Simulation summary

Ta10Nb3 (P-1), (010) surface, 16.2 Å film by PBEsol => workfunction 3.95 eV
MoReS3Te (Pmn2_1), nanosheet, 1 monolayer by rVV10 (remark: doubtful) => workfunction 4.79 eV
Pd2AsSe (P21/c), (001) surface, 14.2 Å film by TM => workfunction 4.96 eV
(100) H2O5V2 surface (C2/m), thickness t = 11.9 Å by PBEsol => workfunction 5.03 eV